Within HSE06, ordered Sn0.4Si0.6 (R3m) is found to have a mean atomic volume of 25.6 Å³/atom. NbIrCoAl (F-43m) was studied in PET-OMat-S (machine-learned potential), where its mean atomic volume equals 14.6 Å³/atom. Pt2Cd3 (P-3m1) was studied in HSE03, where its mean atomic volume equals 20.0 Å³/atom. Within AM05, InRhTe2 (R-3m) is found to have a mean atomic volume of 29.0 Å³/atom. Nb2Pt (I4/mcm) (+1.6% biaxial strain in the (001) plane) was studied in PBEsol, where its mean atomic volume equals 17.7 Å³/atom. Pb2Ge2SeSTe2 (Pm) was studied in BLYP (remark: doubtful: the cells may differ in a second way, such as a distortion that only some of them made, so their differences needn't come from the stated change), where its mean atomic volume equals 35.3 Å³/atom. Within HSE06, La3Y3Zn3AlSn2 (Imm2) is found to have a mean atomic volume of 26.3 Å³/atom. Within PBEsol+D3(BJ)-ATM, MgHfIrGa (F-43m) is found to have a mean atomic volume of 15.6 Å³/atom.